Formula & Space group & Method & Result \\
\hline
In$_3$AlSb$_2$P$_2$ & Pmm2, No. 25 & MACE-MPA-0 (machine-learned potential) & VRH shear modulus G 21.91 GPa; isotropic Young's modulus in the Voigt–Reuss–Hill (VRH) scheme 57.80 GPa; maximum phonon frequency at Γ (simulation cell) 357.9 1/cm; mixing enthalpy with respect to Pmm2 In$_3$AlP$_4$ and Pmm2 In$_3$AlSb$_4$ 41.58 meV per atom \\
CsKMnH$_6$ & F$\bar{4}$3m, No. 216 & PBEsol & VRH shear modulus G 5.94 GPa; isotropic Young's modulus in the Voigt–Reuss–Hill (VRH) scheme 15.68 GPa; C11 23.70 GPa; C12 9.96 GPa; C44 5.38 GPa; maximum atom-resolved spin moment 2.997 μ_B \\
Fe$_3$Co$_4$Ni$_5$ & Pmm2, No. 25 & EAM (force field) & VRH shear modulus G 61.50 GPa; isotropic Young's modulus in the Voigt–Reuss–Hill (VRH) scheme 163.6 GPa; Poisson's ratio (Hill) 0.330 \\
SnSi$_5$ & P2$_1$/m, No. 11 & PBEsol & VRH shear modulus G 51.58 GPa; isotropic Young's modulus in the Voigt–Reuss–Hill (VRH) scheme 127.8 GPa; maximum phonon frequency at Γ (simulation cell) 497.9 1/cm; Poisson's ratio (Hill) 0.239; calculated Vickers hardness (empirical relation) 7.789 GPa; aggregate compressional wave velocity V$_P$ 6.813 km s⁻¹ \\
KLi$_4$TaO$_5$ & P$\bar{1}$, No. 2 & SevenNet-0 (machine-learned potential) & VRH shear modulus G 40.43 GPa; isotropic Young's modulus in the Voigt–Reuss–Hill (VRH) scheme 100.5 GPa; maximum phonon frequency at Γ (simulation cell) 774.2 1/cm; Poisson's ratio (Hill) 0.243; aggregate compressional wave velocity V$_P$ 5.222 km s⁻¹; v$_t$ (polycrystal) 3.042 km s⁻¹ \\
Cs$_2$Pd$_2$PtS$_4$ & Fmmm, No. 69 & PBEsol & VRH shear modulus G 9.83 GPa; isotropic Young's modulus in the Voigt–Reuss–Hill (VRH) scheme 25.82 GPa; maximum phonon frequency at Γ (simulation cell) 371.6 1/cm; mixing enthalpy with respect to Fmmm Cs$_2$Pt$_3$S$_4$ and Fmmm Cs$_2$Pd$_3$S$_4$ -2.922 meV per atom; Poisson's ratio (Hill) 0.314; aggregate compressional wave velocity V$_P$ 2.528 km s⁻¹ \\
SnSi5Ge6 & P-4m2 & GFN1-xTB (tight binding) & VRH shear modulus G 34.71 GPa; isotropic Young's modulus in the Voigt–Reuss–Hill (VRH) scheme 90.10 GPa; C11 127.7 GPa; C12 38.66 GPa; C13 57.13 GPa; C33 106.9 GPa \\
InGaSSe & R3m, No. 160 & PBE+D3 & VRH shear modulus G 17.32 GPa; isotropic Young's modulus in the Voigt–Reuss–Hill (VRH) scheme 43.34 GPa; C11 78.30 GPa; C12 22.71 GPa; C13 12.53 GPa \\